Relaxed structures from a DFT study of Sr on Hf's site next to Sr on Hf's site in HfZrO4 (Pc); polar orthorhombic phase, Hf and Zr in alternate (001) planes

They can include metastable forms, forms that only their symmetry keeps from distorting, and reference structures, such as a clean host or a free molecule. Many lattices were held, and may come from another functional. Learned potentials proposed many of the starting structures, and made any amorphous part.

A supercell with the defect (22 Hf, 96 O, 2 Sr and 24 Zr atoms, charge -2), relaxed in r2SCAN:
144
Lattice="-5.2731 -10.1022 5.0861 -5.25 5.0511 -10.1482 5.2808 -5.0511 -10.1641" pbc="T T T"
Zr -0.144 -1.245 -17.73
O -1.25 -4.793 -16.567
O -1.385 0.209 -16.41
O -0.698 -2.184 -15.886
Sr -2.6 -6.464 -15.231
Hf 0.166 -3.934 -15.238
Hf -2.441 -1.178 -15.198
O -3.817 -0.148 -13.959
O -3.989 -5.132 -13.899
O -1.174 -4.84 -13.916
O -1.202 0.198 -13.92
O 0.686 -2.894 -13.404
O -4.551 -2.803 -13.43
O -1.938 -2.151 -13.385
O -4.405 -7.81 -13.15
O -1.815 -7.314 -13.102
Zr -5.426 -6.172 -12.682
Zr -0.156 -6.243 -12.679
Zr -2.773 -3.9 -12.731
Zr 2.457 -3.877 -12.7
Zr -0.149 -1.194 -12.69
Zr -2.773 1.221 -12.677
Zr -2.81 -8.974 -12.617
O 3.701 -5.032 -11.489
O -1.361 -9.94 -11.407
O -3.994 -5.258 -11.384
O 1.182 -5.226 -11.398
O -1.405 -4.839 -11.391
O -4.022 -0.143 -11.393
O -1.409 0.214 -11.384
O -4.048 -10.315 -11.346
O 1.946 -2.863 -10.862
O -3.324 -2.841 -10.893
O -5.96 -2.185 -10.879
O -3.378 2.316 -10.9
O -5.967 -7.226 -10.825
O -0.693 -2.164 -10.84
O -3.289 -8.001 -10.659
O -0.648 -7.192 -10.722
Hf -2.471 -11.289 -10.158
Hf 0.2 -8.93 -10.155
Hf -2.432 -6.24 -10.151
Hf -5.02 -3.858 -10.183
Hf 0.169 -3.878 -10.16
Hf -2.437 -1.167 -10.151
Hf -5.101 -8.938 -10.121
Hf 2.742 -6.283 -10.126
Hf -5.086 1.189 -10.133
O -6.429 -4.872 -8.953
O -3.856 -10.336 -8.863
O -1.24 -9.88 -8.923
O -3.836 -5.26 -8.888
O 1.348 -5.26 -8.896
O -1.225 -4.837 -8.887
O -3.801 -0.182 -8.893
O -6.436 0.123 -8.94
O -1.191 0.193 -8.878
O 3.828 -5.085 -8.697
O -1.95 -12.294 -8.394
O 0.702 -7.934 -8.358
O 3.359 -7.394 -8.406
O -4.521 -2.883 -8.399
O -7.197 -2.145 -8.351
O -4.626 -7.986 -8.265
O -7.203 -7.193 -8.339
O -1.966 -7.162 -8.259
O 0.711 -2.887 -8.331
O -1.917 -2.155 -8.333
O -4.563 2.112 -8.312
Zr -7.919 -3.92 -7.815
Zr -0.191 -11.249 -7.69
Zr 2.5 -8.992 -7.58
Zr -2.813 -8.9 -7.643
Zr -5.383 -6.236 -7.612
Zr -0.153 -6.243 -7.63
Zr -2.759 -3.876 -7.631
Zr 2.457 -3.906 -7.609
Zr -5.386 -1.179 -7.609
Zr -0.132 -1.177 -7.617
Zr -2.769 1.172 -7.601
O 1.104 -10.184 -6.444
O -1.468 -9.74 -6.353
O -6.57 -4.935 -6.409
O -4.049 -10.283 -6.321
O -3.974 -5.26 -6.349
O 1.244 -5.25 -6.334
O -9.08 -4.997 -6.262
O -1.366 -4.83 -6.341
O -3.973 -0.237 -6.326
O -1.373 0.197 -6.329
O -5.881 -2.339 -5.958
O -0.766 -12 -5.933
O -3.367 -7.896 -5.752
O 1.93 -7.91 -5.778
O -5.979 -7.253 -5.754
O -0.689 -7.179 -5.754
O -8.577 -3.655 -5.829
O -3.274 -2.893 -5.786
O 1.917 -2.86 -5.795
O -0.684 -2.172 -5.783
O -3.365 2.178 -5.798
Hf -2.464 -11.205 -5.123
Hf -5.088 -8.926 -5.061
Hf 0.154 -8.916 -5.096
Hf -2.427 -6.227 -5.095
Hf -5.039 -3.902 -5.11
Hf 0.181 -3.878 -5.086
Hf -2.439 -1.173 -5.096
Hf -7.664 -6.187 -5.009
Sr -0.173 -13.873 -4.885
O -3.857 -10.302 -3.788
O -1.292 -9.868 -3.834
O -3.831 -5.279 -3.821
O -6.446 -4.856 -3.824
O -1.208 -4.846 -3.827
O -3.828 -0.204 -3.816
O -1.201 0.195 -3.818
O -9.101 -5.376 -3.681
O -1.857 -12.353 -3.359
O -4.518 -2.877 -3.315
O 0.678 -2.879 -3.258
O -1.899 -2.18 -3.29
O -4.573 -7.949 -3.226
O -7.169 -7.241 -3.242
O -1.95 -7.185 -3.238
Zr -2.804 -3.895 -2.577
Zr -2.791 -8.903 -2.54
Zr -5.41 -6.232 -2.531
Zr -0.141 -6.207 -2.544
Zr -0.248 -1.214 -2.537
O -1.401 -9.903 -1.275
O -4.013 -5.261 -1.282
O -1.399 -4.824 -1.276
O -4.024 -10.288 -1.243
O -3.368 -2.883 -0.776
O -3.329 -7.933 -0.665
O -5.98 -7.248 -0.693
O -0.704 -2.165 -0.701
Hf -2.45 -11.3 -0.025
Hf -5.085 -8.922 0.019
Hf -2.438 -6.2 -0.034
O -3.829 -5.234 1.213
O -3.855 -10.343 1.274
O -4.534 -7.936 1.83
